DFT results

W (110), bare, bis(cyclopentadienyl)ruthenium adsorbed, 1.13 nm² cell, gas at 10 Pa; transition-state theory on rev-vdW-DF2//r2SCAN+rVV10 (remark: this method missed its lab check on desorption; crowded by its periodic images; the adsorbed molecule has a nearly broken bond); log10(equilibrium coverage) of the molecularly adsorbed species at 250 °C, as a fraction of sites and with reactions neglected 0.0
bare Cu(111), MoCl5 adsorbed, 0.88 nm² cell, gas at 10 Pa; transition-state theory on r2SCAN+rVV10; log10(equilibrium coverage) of the molecularly adsorbed species at 250 °C, as a fraction of sites and with reactions neglected 0.0